{"formula": "YScW10", "sg": "C2/m", "xc": "PET-MAD-S 1.6 (machine-learned potential)", "transverse speed of sound in a polycrystal [km/s]": 2.594, "elastic Debye temperature [K]": 335.1}